Simulation summary

According to WC, ReOs (Pmma) (remark: doubtful: it includes the strain energy of another functional's geometry) has a ΔH<sub>mix</sub> from the P63/mmc end members Re and Os of -94.95 meV per atom.